DFT results

[PBEsol on r²SCAN geometries] hafnium carbide (Fm3̄m), Ni replacing C (NiC) (remark: not checked against measurements): heat of solution of nickel (references: bulk Ni, diamond-phase carbon) = 3.32 eV
[r²SCAN on HSE06 geometries] wurtzite aluminum nitride, complex of Ge replacing Al and Hf replacing Al (GeAl–HfAl), charge -1, spin 1/2, about Cs symmetry, nucleus: Hf with 4 N at 2.00 to 2.23 Å and 1 Ge at 2.59 Å, part of the defect and with the most spin: spin density integrated over the atom's Voronoi cell = 0.367 electrons
[HSE06-D3(BJ)//r²SCAN+rVV10 with a ωB97M-V cluster correction] β-Si3N4(0001) with 6.0 OH and 6.0 NH per nm², etch step (*N)2(*NH)Si(OH) + HF(g) + NH3(g) → (*N)2SiF(OH)···*NH2 + NH3(g) (HF adding across the Si-N back bond (to *NH), with NH3 as the proton's relay), 1.50 nm² cell (remark: r2SCAN+rVV10 missed its lab check on barriers; a higher saddle may lie on the way; a lower path may exist; the saddle covers only a later part of the step; the saddle covers only part of the step; the surface is metastable, as it has a lower form): energy barrier for the reverse reaction, starting from an intermediate = 0.91 eV
[LAK ΔSCF on r²SCAN geometries] amorphous In-Ga-O with In:Ga = 2:1, O atom (of a hydroxyl; neighbours In at 2.24 Å (which has 3 O), In at 2.29 Å (5 O), In at 2.33 Å (7 O); H at 0.994 Å; 0.99 Å from the defect) at interstitial H (charge -1; as a hydroxyl; nearest metals In at 2.6 Å, In at 2.6 Å, In at 2.6 Å, Ga at 2.8 Å and In at 2.9 Å) (remark: a learned potential made the glass; it may ionize in a larger cell; metals trap two of the electrons, and in HSE06 such forms are almost never as stable as charge +1; without the cell's charged background, about 0.2 eV higher per unit of positive charge): O 1s core-level binding energy shift relative to the O average in the defect-free film = 0.70 eV
[optB86b-vdW on r²SCAN geometries] titanium disilicide (Cmcm), Fe in solid solution, Δμ_i ≤ 0 and vacancy E_f ≥ 0 as the only bounds on the rich limits, no limits from other compounds (remark: the same calculation in r2SCAN missed its lab check; this route is in doubt): equilibrium E_a for Ti-vacancy-assisted diffusion from the ground-state site, Ti-rich = 9.18 eV, equilibrium activation energy Q for diffusion via Ti vacancies in the Si-rich limit, measured from its lowest-energy site = 5.60 eV
[r2SCAN] scandium trialuminide (Pm3̄m), L1₂, sheared along [100] on (001), normal and other shear stresses relaxed: E_strain at shear strain γ = 1.4% = 0.9 meV per atom, E_strain at shear strain γ = 3.5% = 5.6 meV per atom, E_strain at shear strain γ = 7% = 21.3 meV per atom, E_strain at shear strain γ = 10.5% = 45.9 meV per atom, E_strain at shear strain γ = 14% = 75.9 meV per atom, E_strain at shear strain γ = 17.5% = 108.4 meV per atom
[r²SCAN ΔSCF on r²SCAN+rVV10 geometries] hydroxyl-covered m-HfO₂(1̄11) with terminal OH at 2.3/nm², bridging OH at 2.3/nm² and H₂O at 2.3/nm², C atom (in C2H6Al; bonded to 3 H and Al; C-Al 1.98 Å) of the adsorbed product of the step O-H* + AlMe3 → O-AlMe2* + CH4, coverage = 0.76/nm2 (remark: not checked against measurements; the product may have lower forms): C 1s core-level shift with respect to C bound to 3 H and Al in gaseous TMA = -1.26 eV, initial-state C 1s CLS (ref.: C bonded to 3 H and Al in gas-phase TMA, AlMe3) = -0.08 eV, final-state relaxation contribution to the C 1s BE shift with respect to the C atom bonded to 3 H and Al in the gas-phase trimethylaluminium molecule = -1.18 eV
[rev-vdW-DF2] surface reaction Si₂H₆_ad → SiH₃SiH₂_ad + H_ad on Si-terminated MoSi₂(112) (tetragonal phase) in the presence of 5.6 coadsorbed I per nm², A = 1.24 nm² (remark: this method missed its lab check on clean surfaces' barriers; the surface itself rearranges; the layer rearranges into a higher form than its reference, and a lower one may exist; the barrier may be far too high, as the path may not begin at the reactant's lowest pose; the search may have missed a lower arrangement of the layer): reverse activation energy relative to the separately adsorbed products = 0.80 eV
[rev-vdW-DF2] amorphous InGaZnO4 with 6.9 OH per nm², band of the O-H stretch of hydrogen-bonded OH bonded to Hf and In (one mode per cell) at the reacting site before the step O-HfCl3* + H2O → O-HfCl2(OH)* + HCl (earlier: HfCl4 binds at O-H and loses Cl as HCl), 1.2 nm² cell (remark: such values missed their lab check in r2SCAN+rVV10; one small patch, and a learned potential made the glass; other bonds also changed, which the equation doesn't show): vibrational frequency in the harmonic approximation = 2459 cm^-1
[r²SCAN+rVV10] WCl₅/Al(111), clean surface, coverage 0.91 × 10¹⁴ cm⁻², molecular state (remark: this method missed its lab check): adsorption energy (negative if bound) = -2.90 eV
[HSE06 (relaxed in HSE06)] interstitial hydrogen in amorphous indium–gallium–tin–zinc oxide, In:Ga:Sn:Zn = 2:1:1:2, realization no. 2 of the 145-atom cell (remark: a learned potential made the glass; not checked against measurements; the RPA puts such levels lower in energy): charge transition level ε(+1/-1) below the CBM using the lowest-energy site of each charge state (-1 state restricted to the hydride) = -1.20 eV, depth of the thermodynamic transition level ε(+1/-1) below the CBM, using the most stable site for each charge = -0.71 eV
[rev-vdW-DF2//r²SCAN+rVV10] hydroxylated (010) surface of β-Ga₂O₃ with terminal and bridging OH densities of 5.8 and 5.8 nm⁻², respectively, reaction O-GaEt2* + O3 → O-GaEt(CH2CH2-OOOH)* (oxidant's insertion; following O-H* + GaEt3 → O-GaEt2* + C2H6; the grafted Ga is bonded to one O and one OH of the surface), surface supercell of 1.37 nm² (remark: not checked against measurements): reaction energy from separated reactants to product = -1.92 eV, product energy referenced to the separated reactants, at the energetically preferred site found = -2.45 eV
[LAK on r²SCAN geometries] AlSb (F-43m) at a substitutional C doping level of 2.7×10²⁰ cm⁻³ (Sb-site dopant fraction x = 1.56%), periodic impurity array (q = 0), undoped r2SCAN+rVV10 latt. params., w/o SOC (remark: not checked against measurements): hole–dopant scattering potential (rms matrix element × cell volume) for states 0.44 Å⁻¹ apart and 0.16 eV from the band edge = 13 eV Å³
[optB88-vdW//rev-vdW-DF2] O₃ on ethylbenzene-modified Ru(101̄5) (1.8 ethylbenzene molecules nm⁻²), 1.69 nm² cell, PhEt: ethylbenzene (remark: the same calculation in rev-vdW-DF2 missed its lab check on clean surfaces; includes a transfer of charge that depends on the cell, and is probably overstated; an adsorbed state may be short-lived; only a state on top of the layer, and a chemisorbed one may have been missed; it may split as it lands): adsorption energy E_ads (negative = bound) = -1.24 eV
[HSE06 ΔSCF on r²SCAN+rVV10 geometries] ZrO₂(1̄11) (monoclinic, clean surface), S atom (bonded to H and C, and to Zr of the surface; donating an H bond to O) of intact adsorbed BuSH, coverage = 0.75/nm2 (remark: its lab check passed, but had no case like this; at best metastable, as a reacted form is lower): S 2p3/2 BE (vs. E_vac of the adsorbate-free surface, one-point calibration to experiment) = 168.39 eV
[DD-PBE0 on HSE06 geometries] quartz (silica) (P3₂21), Os replacing Si (OsSi), charge -1, spin 3/2, about C2 symmetry, nucleus: Os with 4 O at 1.93 to 1.94 Å, part of the defect and with the most spin (remark: transition-metal guests' couplings missed their lab check; the orbital term is left out, and may be large; the isotropic part lacks core polarization): dipolar hyperfine coupling constant T of ¹⁸⁹Os (A_∥ = A_iso + 2T) = -12.4 MHz
[ωB97X-D3(BJ)] transition state of the gas-phase protolysis Rh(EtCp)(CO)2 + HCOOH → Rh(HCOO)(CO)2 + EtCpH, singlet path; EtCpH: 1-ethylcyclopentadiene: magnitude of the imaginary wavenumber = 1471 cm^-1, overall charge on the first reactant's atoms by Hirshfeld (stockholder) partitioning = 0.08 e
[ωB97M-V/SMD//B3LYP-D4] third transition state in the aqueous cleavage of the Ti-O bond of Ti(OH)3-OSi(OH)3 (a cluster model of a silicate of Ti) by H3PO4, 3 further explicit waters, etchant at 1 mol/L, a path on which the metal first binds the new group; at this point: H transfer: Ti(central)–O(leaving) Wiberg index = 0.49, q_IAO(central Ti) = 1.48 e, IAO partial charge of the leaving oxygen atom = -0.89 e
[r2SCAN] amorphous phase of In-Ga-Zn-O with 4:1:1 cation stoichiometry, O atom (bonded to 3 In and 1 Zn; 2.79 Å from the defect) at interstitial H (charge -1; as a hydroxyl; nearest metals In at 2.6 Å, In at 2.7 Å, In at 2.7 Å, In at 2.7 Å and In at 2.7 Å) (remark: not checked against measurements; a learned potential made the glass; the structure isn't a minimum in HSE06; it may ionize in a larger cell; metals trap two of the electrons, and in HSE06 such forms are almost never as stable as charge +1; without the cell's charged background, about 0.2 eV higher per unit of positive charge; with the core hole its sign may differ): initial-state O 1s binding energy relative to the average for oxygen in the defect-free film = 0.03 eV, initial-state O 1s core-level binding energy shift relative to the same atom in the defect-free structure = 0.09 eV
[HISS] H_i close to the Si(001)–Al₂O₃ boundary, 1.0 Å into the amorphous Al2O3 from interface 2, the lower (001) face of Si against Al2O3, bonded to 1 O at charge +1, bonded to 1 Si at charge -1, Fermi level at the VBM of Si, against H2 molecules (remark: one site in one model; not checked against measurements): defect formation energy in charge state +1 = -0.79 eV
[r²SCAN-D4//ωB97X-D3(BJ)] gaseous MnH(CO), name: carbonylhydridomanganese (remark: not checked against measurements; this method's vertical and adiabatic electronic energies are in an impossible order, so at least one is poor): electron affinity (vertical) = 0.74 eV, EA (adiabatic) = 0.65 eV
[r²SCAN on HSE06 geometries] zinc-blende silicon carbide, W replacing Si (WSi), 3C polytype, charge +1, spin 1/2, about D2d symmetry, nucleus: Si with 4 C at 1.88 to 1.89 Å, 4.36 Å from the atom with the most spin, mean of 4 alike (remark: the isotropic part lacks core polarization): A_iso(²⁹Si) = -1.73 MHz, anisotropic part b of the silicon-29 hyperfine interaction (where A∥ = a + 2b) = -0.20 MHz
[TASK on r²SCAN geometries] Si₃Ge (P-4m2) with a substitutional Pb concentration of 7.5×10²⁰/cm³ (6.25% of Ge lattice sites), ordered alloy supercell, periodic charge-neutral doping, pristine r2SCAN lattice constants, SOC not included (remark: not checked against measurements): doping-induced valence band edge shift (aligned at the host cores) = 0.051 eV, retained spectral weight at the valence band maximum (VBM) = 97 %, lead character of the valence band edge = 3.8 %, shift of the conduction band minimum on doping, referenced to the host atomic cores = -0.063 eV, CBM spectral weight = 97 %, Pb character of the CBM = 5.2 %
[harmonic transition-state theory on rev-vdW-DF2] reaction Ni(CH2CHCH2)(Cp)* → Ni(CH2CCH2)(Cp)* + H* on Si-terminated NiSi2(111) precovered with 5.2 H per nm², A = 1.15 nm² (remark: this method missed its lab check on clean surfaces' barriers; the saddle is mainly another motion than the bond's breaking; may be too fast, as any rise to the separated fragments isn't counted): log10 of the rate constant of the forward reaction in s⁻¹ at 200 °C = 0.2, log10 of the rate constant of the forward reaction in s⁻¹ at 300 °C = 2.4, log10 of the rate constant of the forward reaction in s⁻¹ at 400 °C = 4.0, base-10 logarithm of the reaction probability per incident gas molecule at 300 °C, if not blocked by the layer = -3.0
[PBEsol on HSE06 geometries] cubic gallium arsenide, Ta interstitial (Taᵢ), charge +2, spin 3/2, about Td symmetry, nucleus: Ta with 4 Ga at 2.67 to 2.68 Å and 6 As at 2.84 Å, part of the defect and with the most spin (remark: transition-metal guests' couplings missed their lab check; the orbital term is left out, and may be large; the isotropic part lacks core polarization): axial component b of the ¹⁸¹Ta hyperfine tensor (A∥ = A_iso + 2b) = 0.00 MHz
[HSE06 on r²SCAN geometries] amorphous In-Ga-Zn oxide (In:Ga:Zn = 2:1:1), In atom (neighbours O at 2.11, 2.18, 2.20, 2.21, 2.25 and 2.64 Å; nearest metal Zn at 3.24 Å; 3.97 Å from the defect) at an O vacancy with one H 2.3 Å away (charge 0; as H on metal; the missing O was bonded to 4 In; the metals nearest to the vacant site are In at 1.9 Å, In at 2.3 Å, In at 2.6 Å, In at 2.8 Å and In at 3.5 Å) (remark: not checked against measurements; a learned potential made the glass; this method's Ga and In couplings were 30 to 70% too small in two measured radicals; the isotropic part lacks core polarization; this form is never the stable one in HSE06): ¹¹⁵In Fermi contact hyperfine coupling = 58.3 MHz, ¹¹⁵In hyperfine coupling tensor principal component (smallest in magnitude) = 57.2 MHz, intermediate-magnitude principal value of the ¹¹⁵In hyperfine tensor = 57.4 MHz, largest-magnitude principal value of the ¹¹⁵In hyperfine tensor = 60.3 MHz
[PBE0-D3(BJ)/SMD//B3LYP-D4] cleavage of the Ge–Ge bond in GeH₂(GeH₃)-GeH₃ (Ge cluster model) by F⁻ in aqueous solution, no added explicit waters, c(etchant) = 1 mol dm⁻³, adduct-free direct pathway (remark: this method missed its lab check; rough, as its top isn't a saddle; with so few waters the barrier may be far off; ωB97M-V's barriers for Ge and SiGe are far above those from measured etch rates): free energy of activation ΔG_act (25 °C, max. rise from reactants or any prior minimum) = 68.4 kJ/mol, common logarithm of the transition-state theory (TST) rate per bond per second in 1 molar etchant at 25 °C = 0.8
[ωB97M-V/SMD//B3LYP-D4] Si–O bond cleavage in SiF₃-OSiH₃ (a cluster model of SiO₂) by HF₂⁻ in aqueous solution, +1 explicit H₂O, etchant 1 mol/L, alternative associative pathway (not the lowest-barrier one found) (remark: this method missed its lab check; rough, as a constrained structure stands in for a saddle; with so few waters the barrier may be far off): free energy of activation ΔG_act (25 °C, max. rise from reactants or any prior minimum) = 29.8 kJ/mol
[r²SCAN+rVV10 with HSE06 band edges] Ge4Se3S (P-1), N on S's site, an ordered alloy (remark: a further charge may be stable; this method missed its lab check): q_max (stable charge states) = 0.00 e, lowest charge state that is stable = -1 e
[HSE06 ΔSCF on r²SCAN+rVV10 geometries] H-terminated Si(100)-(2×1) (one H per dimer atom), N atom (in C9H17HfN2; bonded to 2 C and Hf; one of 2 alike) of the adsorbed product of the step Si-H* + HfCp(NMe2)3 → Si-Hf(C5H5)(NMe2)2* + HNMe2, coverage = 0.85/nm2 (remark: not checked against measurements; the product may have lower forms): nitrogen 1s core-electron binding-energy shift relative to N bonded to 2 C and Hf in gaseous HfCp(NMe2)3, averaged over 3 such atoms = -0.10 eV
[RPBE//rev-vdW-DF2] the reaction CHC(CH)O* → CHCO* + CH* on Al/Ru-terminated RuAl(110): forward activation barrier from the adsorbed reactant = 0.43 eV
[r2SCAN] amorphous phase of In-Ga-Zn-O with 10:1:1 cation stoichiometry, O atom (bonded to 3 In and 1 Zn; 2.43 Å from the defect) at interstitial H (charge -1; as a hydroxyl; nearest metals In at 2.3 Å, Zn at 2.4 Å, In at 2.5 Å, In at 2.7 Å and In at 2.9 Å) (remark: such values missed their lab check; a learned potential made the glass; it may ionize in a larger cell; metals trap two of the electrons, and in HSE06 such forms are almost never as stable as charge +1; includes a lasting rearrangement of the glass): C_Q(¹⁷O) = 2.89 MHz, EFG asymmetry parameter η = 0.39